r²SCAN run on YSiI (space group P-3m1, No. 164) finished: bulk modulus = 23 GPa
r²SCAN+rVV10 run on bismuth molybdenum telluride (BiMo3Te3) (space group Imma, No. 74) finished: density = 7.50 g/cm³, energy above competing phases = 19 meV/atom, cohesive energy = 4.21 eV/atom
r²SCAN+U run on barium cobalt manganese oxide (BaCo2MnO6) (space group R-3, No. 148) finished: calculated least direct gap = 2.62 eV
r²SCAN run on copper nickel vanadium oxide (CuNiVO4) (space group Cmcm, No. 63) finished: bulk modulus = 150 GPa